Calculated properties

According to DFT-PBEsol, Sr2AlTaTe6 [C2/m] has a theoretical density of 6.174 g/cc, an avg. NN distance rNN of 2.854 Å, a cell length a of 12.82 Å, a unit-cell parameter b of 7.418 Å, a unit cell dimension c of 7.915 Å and a β (conventional cell) of 124.8 °.
According to DFT-r2SCAN, Ca5ZnO6 [Amm2] has a theoretical density of 3.236 g/cc, an avg. NN distance rNN of 2.203 Å, a cell length a of 4.726 Å, a unit-cell parameter b of 3.868 Å, a unit cell dimension c of 20.31 Å and a Ca-site bond length averaged over the 5 nearest neighbours of 2.310 Å.
At the DFT-PBEsol level, CaO₃ [Pmm2, No. 25] shows a theoretical density of 3.423 g/cc, an avg. NN distance rNN of 1.964 Å, a cell length a of 3.499 Å, a unit-cell parameter b of 3.784 Å, a unit cell dimension c of 3.227 Å and a mean first-shell distance at the O site of 2.056 Å.
According to DFT-PBEsol, GaAlNSb [Pmm2, No. 25] has a theoretical density of 5.248 g/cc, an avg. NN distance rNN of 2.133 Å, a cell length a of 3.137 Å, a unit-cell parameter b of 4.053 Å, a unit cell dimension c of 5.785 Å and a Sb-site bond length averaged over the 4 nearest neighbours of 2.778 Å.